Computed values

DFT (r2SCAN) predicts that D022 TiAl3 (I4/mmm) has a λ at the reflectance dip of 460 nm and a R at the reflectance dip of 52 %. DFT (r2SCAN) predicts that Au2Os2Th5 (Cmce, no. 64) has a minimum thorium–osmium bond distance d_min of 2.92 Å and a minimum thorium–gold bond distance d_min of 3.13 Å. r2SCAN with spin–orbit coupling gives C8H17N3O5 (P2_1, no. 4) a valence-band spin splitting of 5 meV and a CB spin splitting of 0.00 meV. DFT (r2SCAN) gives ZrMg2BiO6 (R3, no. 146) a total m_s (with SOC) of 1.00 μB per formula unit. DFT (r2SCAN) gives ordered W0.4Mo0.6 (I4/mmm, no. 139) a DOS(E_F) (with SOC) of 0.47 per eV per atom. r2SCAN+U gives PuPaO4 (I4_1/amd, no. 141) a Pa 6d orbital occupancy per atom of 1.5, a Pa 6d-band center vs. VBM (occupied states) of -5.74 eV, a Pa 5f orbital occupancy per atom of 1.5, a Pa 5f-band center vs. VBM (occupied states) of -4.06 eV, a Pu 6d orbital occupancy per atom of 1.1 and a Pu 6d-band center vs. VBM (occupied states) of -5.20 eV. r2SCAN+U+rVV10 predicts that C5H6MnN2O6 (P21/c) has a mean Mn spin magnetic moment including the spin polarization it induces of 5 μ_B. GW (G0W0 from r2SCAN) predicts that MgBi2O4 (C2/m, no. 12) has a calculated minimum direct band gap of 4.09 eV, a QP renormalization factor Z_VBM of 0.77, a quasi-particle pole strength at the conduction band bottom of 0.83, a calculated energy gap including spin-orbit interaction of 3.51 eV and a calculated lowest direct bandgap including spin-orbit interaction of 4.01 eV. r2SCAN+rVV10 gives InOBr (Pmmn, no. 59) a bulk modulus B of 37 GPa. r2SCAN+rVV10 predicts that AuFeSb6 (C2/m, no. 12) has a mean Fe Bader volume of 13.5 Å^3, a mean Au Bader volume of 24.2 Å^3 and a mean Sb Bader volume of 27.5 Å^3. DFT (r2SCAN) gives La8Si5ON14 (P-1) an energy separation between the two highest valence bands of 0.01 eV. r2SCAN+rVV10 gives GeTaTe4 (Cmc21) a Ge 4s orbital occupancy per atom of 1.6, an occupied Ge 4s band center relative to the Fermi level of -8.72 eV, a Ge 4p orbital occupancy per atom of 2.5, a Ta 5d orbital occupancy per atom of 4.0, an occupied Ta 5d band center relative to the Fermi level of -3.06 eV and a Te 5s orbital occupancy per atom of 1.8.